DFT results

Compound	Case	Functional	Mean bond length from Sc to the ligand's phosphoryl O [Å]	Mean bond length from Sc to water [Å]	Number of hydrogen bonds donated to the outer waters	Number of hydrogen bonds accepted from the outer waters
monocation [Sc(C2H6O7P2)(H2O)5]⁺ in water solution	capped trigonal prismatic, singlet, ligand bound by 2 phosphoryl O, protonated at alcohol O and phosphoryl O ×2; ligand, in any protonation state: 1-hydroxyethane-1,1-diphosphonate	B3LYP-D4/C-PCM with 12 explicit outer waters	2.115	2.222	9	7